DFT results

At the r2SCAN molecular dynamics level, one impact of a neutral 50 eV Ne atom on fluorinated (-111)-oriented surface of monoclinic-phase HfO₂ with fluorine at 18.3 atoms per square nanometre (incidence ⊥ surface, F 1.14 Å off the incident axis at height 1.0 Å, Hf 1.30 Å off it at depth 0.5 Å, slab T = 0 K, depth from the top host atom (+ below, − above)) (remark: one trajectory, not a mean) shows a kinetic energy of the target slab 20.3 fs into the simulation of 6.92 eV, a kinetic energy of the target slab 24.2 fs into the simulation of 7.49 eV, a kinetic energy of the target slab 27.7 fs into the simulation of 11.97 eV, a kinetic energy of the target slab 57.9 fs into the simulation of 18.91 eV, a kinetic energy of the target slab 155.1 fs into the simulation of 19.28 eV and a kinetic energy of the target slab 286.7 fs into the simulation of 14.24 eV.

At the r2SCAN molecular dynamics level, one impact of a neutral 8 eV He atom on bare W(100) surface (incidence along the surface normal, impact parameter 1.87 Å with respect to first-layer W and 0.60 Å with respect to W at 1.5 Å depth, surface temperature 0 K, depth counted downward from the top host atom) (remark: one trajectory, not a mean) shows a kinetic energy of the target slab 21.7 fs into the simulation of 0.13 eV, a kinetic energy of the target slab 27.3 fs into the simulation of 0.37 eV, a kinetic energy of the target slab 37.7 fs into the simulation of 0.53 eV, a kinetic energy of the target slab 45.8 fs into the simulation of 0.47 eV, a kinetic energy of the target slab 49.5 fs into the simulation of 0.42 eV and a kinetic energy of the target slab 56.5 fs into the simulation of 0.30 eV.